When LiTlPaS3 in Cmcm is calculated with DFT-r2SCAN, the magnetic moment is 0.00 μB/atom.
We ran r2SCAN+U on Ba2FeRhO6 in Fm-3m and found that its magnetic moment is 0.70 μB/atom.
We ran r2SCAN+rVV10 on VTeSe4 in P-1 and found that its magnetic moment is 0.00 μB/atom.
We ran r2SCAN+U on KFe3H4P3O12F2 in C2/c and found that its magnetic moment is 0.00 μB/atom.
We ran DFT-r2SCAN on RbCoTaS3 in P21/m and found that its magnetic moment is 0.20 μB/atom.
We ran DFT-r2SCAN on MnCuTlS2 in I-4m2 and found that its magnetic moment is 0.00 μB/atom.
When CeAc2PaN4 in P2/m is calculated with DFT-r2SCAN, the magnetic moment is 0.00 μB/atom.
We ran DFT-r2SCAN on BiSn3Ti12 in Pmmm and found that its magnetic moment is 0.84 μB/atom.
When PaSe2S in P21/m is calculated with r2SCAN+rVV10, the magnetic moment is 0.07 μB/atom.
When KRuP2O8 in P-1 is calculated with DFT-r2SCAN, the magnetic moment is 0.00 μB/atom.
When La2FeRu3 in R-3m is calculated with DFT-r2SCAN, the magnetic moment is 0.67 μB/atom.
When RhFeTi6 in I4/mmm is calculated with DFT-r2SCAN, the magnetic moment is 0.08 μB/atom.